Relaxed structures from a DFT study of these cases:
- N on O's site with added H near the interface of amorphous Al2O3 on ZnO(11-20)
- N on O's site near the interface of amorphous Al2O3 on ZnO(11-20)

They can include metastable forms and reference structures, such as a clean host or a free molecule. Learned potentials proposed many of the starting structures, and made any amorphous part.

A periodic cell (Al50HNO138Zn64), relaxed in r2SCAN:
254
Lattice="11.2082 0 0 0 10.4233 0 0 0 24.4161" pbc="T T T"
Zn 7.507 2.722 0.246
O 3.93 7.176 0.512
O 9.683 1.742 0.595
Zn 3.817 5.178 0.615
O 7.559 10.07 0.572
Zn 9.551 10.212 0.595
O 7.534 4.639 0.683
O 3.774 2.095 0.839
Zn 1.858 2.634 0.795
O 1.859 4.633 0.76
O 9.463 7.293 0.846
Zn 1.98 7.929 0.773
Zn 7.628 7.952 0.813
O 1.983 9.831 0.798
Zn 3.729 0.088 0.923
Zn 9.293 5.263 0.947
O 6.718 2.108 2.159
Zn 6.627 5.233 2.243
Zn 4.818 7.829 2.25
Zn 6.724 0.151 2.279
Zn 10.343 2.54 2.253
O 4.721 4.669 2.282
O 6.673 7.227 2.348
O 4.871 9.818 2.318
O 10.378 9.787 2.347
Zn 1.024 10.419 2.35
O 1.034 1.984 2.392
Zn 4.877 2.704 2.384
O 10.402 4.538 2.372
O 1.12 7.199 2.434
Zn 10.475 7.833 2.434
Zn 1.029 5.248 2.473
Zn 7.611 2.648 3.822
Zn 3.897 0.002 3.939
O 3.9 1.986 3.929
O 9.466 1.98 3.919
O 7.58 4.619 3.9
O 3.905 7.226 3.898
O 7.611 9.81 3.862
Zn 9.474 0.001 3.967
Zn 2.025 2.591 3.98
O 2.018 4.571 4.007
Zn 9.453 5.191 3.997
Zn 3.867 5.251 3.951
O 9.484 7.17 4.001
Zn 7.617 7.829 3.959
Zn 2.042 7.858 4.028
O 2.022 9.827 3.976
O 6.71 1.979 5.464
Zn 4.847 2.605 5.542
Zn 10.423 2.582 5.522
O 4.816 4.584 5.546
Zn 6.688 5.211 5.537
Zn 4.84 7.811 5.543
O 4.842 9.784 5.527
Zn 6.707 10.421 5.505
O 1.085 1.971 5.597
O 10.428 4.56 5.588
Zn 1.082 5.199 5.625
O 1.098 7.177 5.622
O 6.701 7.183 5.578
Zn 10.435 7.809 5.598
O 10.424 9.786 5.58
Zn 1.079 10.415 5.594
O 3.903 1.946 7.134
Zn 7.658 2.569 7.084
O 7.652 4.544 7.12
O 7.65 9.755 7.08
Zn 3.912 10.388 7.145
O 9.523 1.925 7.164
Zn 2.052 2.583 7.196
O 2.032 4.558 7.226
Zn 3.9 5.19 7.181
Zn 9.508 5.187 7.217
O 3.915 7.162 7.165
O 9.517 7.163 7.219
Zn 2.051 7.79 7.235
Zn 7.636 7.788 7.207
O 2.042 9.765 7.181
Zn 9.505 10.359 7.247
O 6.702 1.928 8.673
Zn 4.847 2.553 8.741
Zn 10.541 2.558 8.677
Zn 6.714 5.121 8.747
O 4.851 9.739 8.727
O 4.831 4.531 8.792
O 10.457 4.527 8.826
O 6.725 7.082 8.821
Zn 4.877 7.771 8.784
Zn 10.488 7.784 8.804
Zn 6.763 10.333 8.776
Zn 1.158 10.386 8.822
O 1.172 1.949 8.859
Zn 1.121 5.149 8.87
O 1.139 7.129 8.867
O 10.509 9.776 8.854
Zn 7.547 2.423 10.319
O 7.677 4.433 10.31
N 7.716 9.753 10.317
O 3.997 1.919 10.385
Zn 3.919 5.136 10.419
O 3.966 7.111 10.413
O 9.576 7.098 10.413
Zn 7.674 7.822 10.397
O 2.079 9.701 10.395
Zn 3.948 10.351 10.355
O 9.607 2.116 10.451
Zn 2.136 2.537 10.488
O 2.04 4.527 10.495
Zn 9.51 5.163 10.453
Zn 2.104 7.738 10.462
Zn 9.557 10.034 10.586
H 9.66 3.041 10.76
O 4.925 9.723 11.94
O 6.772 1.846 12.037
Zn 6.808 5.067 11.974
Zn 6.848 10.186 11.973
Zn 4.874 2.474 12.069
O 10.503 4.306 12.061
O 4.894 4.493 12.062
Zn 10.475 7.586 12.094
Zn 4.892 7.734 12.051
Zn 1.241 10.194 12.134
O 1.414 1.736 12.164
Zn 1.155 5.079 12.217
O 6.719 7.028 12.236
O 1.228 7.137 12.238
O 10.559 9.58 12.235
Zn 10.815 2.34 12.306
O 7.997 4.123 13.142
O 9.22 6.497 13.194
O 8.057 9.247 13.235
O 2.676 9.392 13.23
O 9.309 1.531 13.421
O 3.786 1.592 13.422
Al 7.747 2.433 13.413
O 2.458 4.15 13.406
O 3.76 6.757 13.395
Al 4.178 10.295 13.515
Al 9.635 4.809 13.647
Al 4.012 5.002 13.567
Al 7.83 7.538 13.566
Al 2.304 7.738 13.588
Al 2.234 2.357 13.837
Al 9.58 9.909 13.931
O 0.549 2.823 14.328
O 0.196 5.523 14.337
O 5.51 9.926 14.519
O 11.076 0.247 14.636
O 6.788 1.976 14.812
O 4.91 4.206 14.847
Al 10.362 1.919 14.9
O 9.943 8.318 14.86
O 9.52 3.69 15.095
O 1.366 8.097 15.099
Al 11.146 7.048 15.16
Al 1.272 4.34 15.281
O 7.515 7.294 15.326
Al 6.788 0.242 15.381
O 8.56 10.4 15.533
O 2.398 0.385 15.701
O 2.503 2.971 15.745
O 2.718 5.536 15.716
Al 0.98 9.837 15.717
Al 6.153 3.199 15.94
Al 3.772 4.142 16.248
O 6.859 4.836 16.253
O 4.962 7.688 16.326
Al 8.962 7.764 16.281
Al 6.295 6.507 16.418
O 10.295 6.623 16.646
O 10.136 1.815 16.656
Al 9.967 3.576 16.804
Al 3.161 1.487 16.858
O 4.636 2.667 16.916
O 0.366 4.353 16.873
Al 3.432 6.731 16.983
O 6.333 0.063 17.074
Al 9.444 0.165 17.112
O 11.093 9.722 17.227
O 7.264 2.733 17.355
O 4.537 5.354 17.467
Al 5.023 9.115 17.609
O 1.722 6.815 17.74
O 8.697 8.779 17.677
O 3.915 0.046 17.837
Al 7.412 4.558 17.917
Al 0.181 5.902 17.992
O 7.193 6.57 17.996
Al 7.016 1.25 18.234
O 9.18 4.426 18.163
O 2.145 1.603 18.433
O 3.876 7.883 18.413
O 8.662 0.72 18.641
O 2.766 4.155 18.88
Al 7.575 8.075 18.872
Al 11.104 9.025 18.878
Al 4.492 4.491 19.041
Al 1.313 3.048 19.115
O 10.678 7.303 19.133
O 6.131 9.092 19.141
Al 2.826 0.141 19.195
O 6.249 4.165 19.238
Al 2.361 7.654 19.158
O 1.631 9.245 19.321
O 10.857 2.382 19.389
O 0.375 4.746 19.411
Al 9.955 3.945 19.76
O 6.271 1.472 19.918
Al 9.67 1.257 20.101
O 10.381 9.944 20.208
O 8.628 2.773 20.32
Al 5.718 10.25 20.441
Al 6.954 3.129 20.527
O 2.173 6.643 20.498
O 8.142 7.721 20.497
Al 2.316 4.808 20.681
Al 9.789 6.954 20.651
O 3.912 10.306 20.653
O 4.181 4.734 20.788
O 1.761 3.043 20.884
O 9.465 5.226 20.922
O 6.864 4.382 21.812
O 11.023 7.625 21.777
O 6.64 9.652 21.829
O 1.374 0.169 22.036
O 10.128 1.175 21.985
Al 10.872 9.932 21.97
Al 5.274 5.087 22.108
O 5.447 6.848 22.141
Al 7.094 7.786 22.114
Al 1.638 1.974 22.216
Al 1.594 7.095 22.153
Al 3.131 10.117 22.335
O 1.82 5.273 22.376
Al 8.632 4.943 22.521
O 2.922 8.278 22.534
O 3.294 1.582 22.719
O 8.468 6.794 22.79
O 8.769 3.297 23.119
Al 10.11 2.271 23.381
Al 4.569 7.929 23.405
O 10.162 9.222 23.45
O 0.666 2.778 23.505
O 4.613 4.18 23.505
O 6.115 1.582 23.612
O 10.289 5.321 23.606
Al 10.217 7.362 23.56
O 4.509 9.816 23.566
Al 6.355 10.171 23.594
Al 4.546 2.404 23.666
Al 0.832 5.082 23.782
O 6.38 8.254 23.805
O 0.867 6.99 23.924

A periodic cell (Al50HNO138Zn64, charge +2, net moment 2 μB), relaxed in r2SCAN:
254
Lattice="11.2082 0 0 0 10.4233 0 0 0 24.4161" pbc="T T T"
Zn 7.534 2.671 0.288
O 3.934 7.167 0.515
O 9.636 1.76 0.59
Zn 3.817 5.169 0.614
O 7.561 10.063 0.605
Zn 9.548 10.217 0.596
O 7.569 4.594 0.714
Zn 1.862 2.628 0.795
O 1.861 4.628 0.76
O 9.466 7.291 0.847
Zn 1.984 7.913 0.765
Zn 7.634 7.952 0.818
O 1.998 9.811 0.826
Zn 3.741 0.083 0.929
O 3.778 2.087 0.852
Zn 9.319 5.272 0.948
O 6.72 2.084 2.189
Zn 4.822 7.804 2.238
Zn 6.723 0.128 2.312
Zn 10.335 2.53 2.258
O 4.736 4.651 2.28
Zn 6.633 5.203 2.255
O 6.681 7.19 2.346
O 4.876 9.791 2.327
O 10.372 9.782 2.349
O 1.022 1.965 2.381
Zn 4.876 2.684 2.394
O 10.403 4.524 2.378
O 1.116 7.185 2.427
Zn 10.476 7.826 2.435
Zn 1.021 10.404 2.355
Zn 1.03 5.233 2.467
O 3.895 1.961 3.938
O 9.457 1.957 3.922
Zn 7.604 2.62 3.858
O 7.575 4.594 3.909
Zn 3.867 5.223 3.943
O 3.905 7.197 3.887
O 7.6 9.782 3.909
Zn 3.894 10.402 3.93
Zn 2.018 2.567 3.963
O 2.023 4.546 3.996
Zn 9.451 5.167 3.994
O 9.478 7.148 3.994
Zn 2.043 7.832 4.014
Zn 7.617 7.798 3.961
O 2.02 9.801 3.981
Zn 9.464 10.406 3.966
O 6.696 1.939 5.5
Zn 10.411 2.555 5.532
O 4.813 4.554 5.541
Zn 6.68 5.184 5.542
Zn 4.834 7.779 5.524
O 4.837 9.753 5.522
O 1.071 1.934 5.57
Zn 4.835 2.577 5.551
O 10.422 4.532 5.583
Zn 1.074 5.168 5.603
O 1.089 7.147 5.602
O 6.696 7.16 5.588
Zn 10.425 7.768 5.596
O 10.403 9.748 5.584
Zn 1.056 10.384 5.582
Zn 6.701 10.385 5.554
Zn 7.64 2.532 7.12
O 7.633 4.509 7.126
O 3.903 7.129 7.143
Zn 3.87 10.367 7.096
O 3.889 1.918 7.155
O 9.501 1.893 7.16
Zn 2.023 2.552 7.163
O 2.026 4.525 7.205
Zn 9.497 5.135 7.212
Zn 3.888 5.154 7.168
O 9.497 7.116 7.209
Zn 7.631 7.747 7.213
Zn 2.036 7.752 7.209
O 2.009 9.73 7.187
O 7.618 9.729 7.183
Zn 9.49 10.34 7.229
O 6.708 1.883 8.742
Zn 4.865 2.53 8.742
Zn 6.711 5.104 8.746
Zn 4.87 7.726 8.746
O 4.842 9.702 8.668
O 1.115 1.889 8.792
Zn 10.444 2.497 8.762
O 4.836 4.494 8.774
O 10.445 4.47 8.812
Zn 1.089 5.125 8.825
O 1.111 7.107 8.84
Zn 10.446 7.718 8.811
Zn 1.066 10.336 8.8
Zn 6.707 10.327 8.833
O 6.728 7.075 8.855
O 10.42 9.698 8.865
Zn 3.858 10.391 10.182
Zn 7.674 2.428 10.345
Zn 2.093 2.552 10.338
O 7.668 4.41 10.3
O 3.932 7.013 10.335
O 9.547 1.807 10.387
O 3.969 1.914 10.406
Zn 3.904 5.035 10.404
O 9.569 7.011 10.422
Zn 2.101 7.71 10.404
N 7.682 9.627 10.363
O 2.045 9.683 10.383
O 2.013 4.521 10.454
Zn 9.535 5.026 10.472
Zn 7.699 7.689 10.47
Zn 9.522 10.235 10.565
O 4.924 9.473 11.641
Zn 10.551 2.377 11.928
Zn 4.943 7.463 11.926
O 1.229 1.782 11.979
Zn 6.831 4.997 11.977
O 6.769 1.763 12.067
Zn 4.867 2.431 12.106
O 10.556 4.34 12.067
O 4.92 4.472 12.076
Zn 10.482 7.606 12.051
Zn 1.211 10.211 12.098
Zn 1.153 5.164 12.187
O 6.787 6.976 12.241
O 1.268 7.213 12.224
O 10.537 9.59 12.209
H 4.174 9.548 12.289
Zn 6.604 10.197 12.348
O 8.067 4.094 13.104
O 9.278 6.504 13.216
O 8.048 9.257 13.199
O 2.828 9.455 13.208
O 2.493 4.21 13.275
O 9.351 1.512 13.41
O 3.609 1.672 13.435
Al 7.794 2.421 13.413
Al 2.065 2.506 13.399
O 3.809 6.766 13.379
Al 9.71 4.814 13.645
Al 4.031 5.005 13.598
Al 7.89 7.527 13.571
Al 2.373 7.776 13.555
Al 9.624 9.954 13.894
Al 3.758 0.14 14.284
O 0.264 5.529 14.35
O 5.469 10.16 14.346
O 0.666 2.864 14.373
O 11.184 0.28 14.597
O 6.84 2.011 14.82
Al 10.449 1.967 14.84
O 9.992 8.365 14.812
O 4.916 4.172 14.857
O 9.57 3.688 15.066
Al 11.191 7.072 15.126
O 1.423 8.148 15.056
O 7.548 7.361 15.323
Al 6.804 0.284 15.371
Al 1.301 4.319 15.391
O 8.572 10.383 15.504
O 2.624 0.288 15.69
O 2.775 5.542 15.667
Al 1.021 9.847 15.72
Al 6.198 3.239 15.941
O 2.461 3.027 16.076
O 6.872 4.892 16.247
Al 3.806 4.145 16.296
O 4.98 7.742 16.315
Al 9.015 7.84 16.256
Al 6.334 6.572 16.418
O 10.165 1.817 16.597
O 10.335 6.696 16.619
Al 9.94 3.57 16.805
O 4.722 2.654 16.92
O 0.312 4.394 16.896
O 6.324 0.083 17.04
Al 3.195 1.582 16.981
Al 3.451 6.74 16.973
Al 9.465 0.201 17.094
O 11.15 9.76 17.203
O 7.321 2.777 17.342
O 4.545 5.373 17.484
O 1.743 6.814 17.718
O 8.752 8.824 17.677
Al 5.033 9.129 17.666
O 3.938 0.079 17.893
Al 7.423 4.618 17.923
Al 0.176 5.924 17.989
O 7.208 6.624 17.997
Al 7.018 1.289 18.215
O 9.186 4.468 18.163
O 3.891 7.889 18.414
O 2.138 1.584 18.492
O 8.67 0.761 18.613
O 2.79 4.154 18.912
Al 7.619 8.12 18.876
Al 11.119 9.045 18.866
Al 1.318 3.068 19.128
Al 4.506 4.532 19.075
O 10.692 7.323 19.123
O 6.167 9.134 19.145
O 6.264 4.197 19.235
Al 2.369 7.645 19.154
Al 2.835 0.134 19.251
O 1.644 9.237 19.32
O 10.854 2.409 19.353
O 0.392 4.772 19.419
Al 9.97 3.974 19.754
O 6.286 1.501 19.908
Al 9.682 1.28 20.088
O 10.392 9.97 20.188
O 8.646 2.799 20.333
Al 6.968 3.156 20.522
O 2.186 6.648 20.503
O 8.168 7.749 20.502
Al 5.744 10.281 20.459
Al 9.81 6.974 20.646
Al 2.326 4.812 20.699
O 3.937 10.306 20.683
O 4.194 4.748 20.817
O 1.746 3.054 20.9
O 9.479 5.249 20.922
O 6.883 4.406 21.811
O 11.034 7.657 21.774
O 6.658 9.67 21.845
O 1.383 0.17 22.033
O 10.136 1.188 21.976
Al 10.878 9.936 21.959
Al 5.291 5.1 22.129
O 5.461 6.861 22.147
Al 7.106 7.802 22.118
Al 1.642 1.975 22.224
Al 1.602 7.104 22.156
O 1.829 5.284 22.387
Al 3.14 10.121 22.354
Al 8.638 4.962 22.509
O 2.925 8.283 22.554
O 3.298 1.586 22.736
O 8.476 6.806 22.799
O 8.749 3.297 23.115
Al 10.113 2.273 23.376
Al 4.577 7.931 23.41
O 0.663 2.771 23.518
O 4.638 4.18 23.522
O 10.163 9.239 23.451
O 6.128 1.58 23.644
O 10.285 5.304 23.606
Al 10.217 7.382 23.558
O 4.517 9.818 23.583
Al 6.362 10.171 23.613
Al 4.557 2.404 23.679
Al 0.832 5.081 23.783
O 6.389 8.26 23.816
O 0.853 6.989 23.927

A periodic cell (Al50HNO138Zn64), relaxed in r2SCAN:
254
Lattice="11.2082 0 0 0 10.4233 0 0 0 24.4161" pbc="T T T"
Zn 7.53 2.712 0.254
O 3.938 7.171 0.513
O 9.658 1.743 0.594
Zn 3.822 5.174 0.626
O 7.564 10.069 0.582
Zn 9.552 10.211 0.597
O 7.542 4.634 0.676
O 3.778 2.094 0.844
Zn 1.86 2.632 0.792
O 1.863 4.636 0.764
O 9.466 7.296 0.848
Zn 1.995 7.931 0.782
Zn 7.633 7.953 0.825
O 1.991 9.833 0.784
Zn 3.736 0.089 0.93
Zn 9.297 5.266 0.948
O 6.72 2.098 2.163
Zn 6.634 5.216 2.24
Zn 6.727 0.144 2.289
Zn 10.34 2.531 2.253
O 4.728 4.658 2.284
O 6.678 7.21 2.346
Zn 4.825 7.816 2.252
O 4.878 9.804 2.313
O 10.383 9.778 2.339
Zn 1.027 10.411 2.339
O 1.03 1.974 2.38
Zn 4.882 2.695 2.392
O 10.404 4.528 2.365
O 1.123 7.189 2.426
Zn 10.479 7.826 2.439
Zn 1.028 5.239 2.478
Zn 7.609 2.626 3.834
O 3.9 1.968 3.928
O 9.464 1.961 3.912
O 7.58 4.596 3.895
O 3.904 7.204 3.888
O 7.614 9.787 3.861
Zn 3.895 10.409 3.926
Zn 2.025 2.573 3.965
O 2.022 4.551 3.998
Zn 3.869 5.231 3.953
Zn 9.451 5.169 3.993
O 9.485 7.147 3.992
Zn 2.045 7.84 4.023
Zn 7.621 7.806 3.96
O 2.024 9.807 3.96
Zn 9.474 10.408 3.96
O 6.701 1.945 5.467
Zn 4.844 2.578 5.548
Zn 10.417 2.553 5.527
O 4.816 4.555 5.542
Zn 6.689 5.178 5.535
Zn 4.843 7.78 5.532
O 4.844 9.752 5.501
Zn 6.708 10.388 5.508
O 1.08 1.938 5.564
O 10.427 4.531 5.574
Zn 1.077 5.172 5.613
O 1.095 7.148 5.606
O 6.7 7.15 5.571
Zn 10.428 7.773 5.6
O 10.422 9.748 5.559
Zn 1.071 10.385 5.577
O 3.899 1.919 7.146
O 9.512 1.884 7.145
Zn 7.646 2.512 7.099
O 7.644 4.49 7.111
O 3.911 7.123 7.145
O 7.643 9.716 7.082
Zn 3.9 10.364 7.097
Zn 2.038 2.554 7.157
O 2.032 4.526 7.206
Zn 9.499 5.131 7.211
Zn 3.899 5.152 7.179
O 9.508 7.109 7.208
Zn 7.636 7.749 7.2
Zn 2.05 7.757 7.215
O 2.038 9.73 7.163
Zn 9.501 10.324 7.223
O 6.71 1.875 8.707
Zn 10.457 2.486 8.747
Zn 6.711 5.069 8.737
O 4.846 9.696 8.666
O 1.136 1.896 8.783
Zn 4.87 2.503 8.753
O 4.827 4.475 8.784
O 10.458 4.462 8.801
Zn 1.097 5.125 8.831
O 6.725 7.027 8.808
O 1.133 7.103 8.844
Zn 4.889 7.728 8.753
Zn 10.462 7.726 8.811
O 10.489 9.695 8.814
Zn 1.113 10.339 8.788
Zn 6.769 10.282 8.793
Zn 3.9 10.361 10.215
Zn 7.67 2.397 10.32
Zn 2.101 2.549 10.336
O 7.667 4.394 10.3
N 7.682 9.648 10.338
O 9.559 1.821 10.365
O 3.965 1.9 10.415
Zn 3.914 5.048 10.414
O 3.95 7.025 10.354
O 9.596 6.979 10.413
Zn 2.114 7.717 10.412
Zn 7.739 7.744 10.362
O 2.059 9.687 10.392
O 2.016 4.523 10.466
Zn 9.531 5.008 10.458
Zn 9.497 10.218 10.49
O 4.936 9.515 11.711
Zn 10.525 2.373 11.92
Zn 4.96 7.524 11.949
O 1.209 1.791 11.972
Zn 6.826 5.008 11.965
Zn 10.456 7.625 12.04
Zn 6.838 10.175 11.972
O 6.76 1.814 12.051
Zn 4.864 2.402 12.122
O 10.54 4.343 12.079
O 4.909 4.463 12.082
Zn 1.184 10.209 12.09
Zn 1.138 5.175 12.186
O 1.256 7.217 12.229
O 10.513 9.595 12.224
O 6.776 6.966 12.269
H 4.24 9.629 12.391
O 8.044 4.111 13.133
O 2.762 9.48 13.242
O 2.476 4.223 13.296
O 9.278 6.535 13.253
O 7.987 9.29 13.318
O 9.331 1.532 13.418
Al 7.763 2.425 13.405
Al 2.044 2.516 13.383
O 3.795 6.776 13.38
O 3.579 1.679 13.456
Al 9.685 4.828 13.645
Al 4.028 5.012 13.59
Al 7.859 7.547 13.579
Al 2.359 7.788 13.558
Al 9.594 9.961 13.905
Al 3.687 0.152 14.334
O 0.665 2.863 14.388
O 0.26 5.529 14.354
O 11.151 0.294 14.607
O 5.323 10.118 14.557
O 6.818 1.985 14.813
Al 10.434 1.978 14.84
O 10.008 8.393 14.847
O 4.903 4.17 14.859
O 9.568 3.703 15.073
Al 11.175 7.071 15.121
O 1.414 8.139 15.074
O 7.561 7.351 15.349
Al 6.774 0.24 15.354
Al 1.302 4.326 15.386
O 8.565 10.398 15.545
O 2.546 0.313 15.729
O 2.775 5.549 15.677
Al 0.977 9.841 15.718
Al 6.184 3.214 15.935
O 2.446 3.044 16.112
Al 3.803 4.148 16.298
O 6.854 4.872 16.255
O 4.99 7.71 16.333
Al 9.022 7.86 16.265
Al 6.349 6.559 16.425
O 10.168 1.835 16.608
O 10.331 6.697 16.627
Al 9.944 3.586 16.802
O 4.71 2.653 16.928
O 0.31 4.407 16.895
Al 3.172 1.587 16.99
Al 3.453 6.738 16.978
O 6.348 0.063 17.065
Al 9.464 0.222 17.1
O 11.129 9.765 17.218
O 7.309 2.764 17.344
O 4.525 5.361 17.508
Al 5.04 9.14 17.64
O 1.739 6.803 17.728
O 8.75 8.805 17.708
O 3.937 0.084 17.888
Al 7.409 4.592 17.928
Al 0.171 5.922 17.99
O 7.194 6.592 18.021
Al 7.024 1.275 18.217
O 9.176 4.457 18.166
O 3.872 7.912 18.403
O 2.137 1.582 18.519
O 8.676 0.758 18.625
O 2.781 4.146 18.943
Al 7.604 8.097 18.881
Al 11.097 9.036 18.869
Al 1.312 3.065 19.149
Al 4.5 4.513 19.085
O 10.689 7.312 19.134
Al 2.834 0.117 19.246
O 6.255 4.172 19.246
Al 2.36 7.643 19.152
O 6.152 9.106 19.151
O 1.628 9.232 19.32
O 10.854 2.4 19.373
O 0.379 4.764 19.418
Al 9.96 3.965 19.758
O 6.285 1.483 19.912
Al 9.679 1.274 20.101
O 10.383 9.958 20.196
O 8.639 2.788 20.324
Al 6.967 3.139 20.535
O 2.19 6.644 20.505
O 8.163 7.74 20.506
Al 5.739 10.264 20.453
Al 2.332 4.809 20.716
Al 9.804 6.965 20.657
O 3.934 10.294 20.68
O 4.197 4.743 20.829
O 1.735 3.06 20.923
O 9.473 5.241 20.925
O 6.881 4.39 21.82
O 11.039 7.652 21.773
O 6.66 9.663 21.839
O 1.386 0.158 22.026
O 10.142 1.177 21.978
Al 10.879 9.926 21.961
Al 5.298 5.093 22.138
O 5.465 6.854 22.147
Al 7.11 7.796 22.122
Al 1.639 1.961 22.232
Al 1.607 7.111 22.157
O 1.835 5.293 22.398
Al 3.143 10.116 22.357
Al 8.649 4.949 22.526
O 2.938 8.28 22.544
O 3.301 1.579 22.726
O 8.484 6.803 22.792
O 8.789 3.302 23.113
Al 10.117 2.264 23.383
Al 4.584 7.93 23.413
O 10.159 9.231 23.446
O 0.671 2.741 23.528
O 4.63 4.179 23.523
O 6.126 1.584 23.615
O 10.3 5.331 23.609
Al 10.218 7.376 23.566
O 4.524 9.817 23.578
Al 6.365 10.174 23.604
Al 4.556 2.402 23.675
Al 0.841 5.122 23.801
O 6.393 8.257 23.81
O 0.868 7.013 23.927
